Crystal  Symmetry  Case  Method  Remark  Result
wurtzite GaN  P6₃mc  Si–Sc complex (SiGa–ScGa), charge +1, C1 symmetry, local vibrational mode: the highest of 7, mainly a stretch of N-Si  r²SCAN  -  ²⁸Si→³⁰Si isotope shift of the harmonic frequency for the defect's Si atom -5.1 1/cm; change in harmonic vibrational frequency upon ¹⁵N labeling of one ¹⁴N located 1.75 Å from the Si of the defect -17.5 1/cm
C-type Y₂O₃  -  N–Ge complex (NO–GeY), charge +1, C1 symmetry, local vibrational mode: the 2nd highest of 4, mainly a stretch of Ge-N  r²SCAN  its lab check passed, but had no case like this  Δω_harm (¹⁴N → ¹⁵N at the defect N) -6.6 1/cm; harmonic isotopic shift on replacing ¹⁶O with ¹⁸O at a site 3.03 Å from the defect's N -12.2 1/cm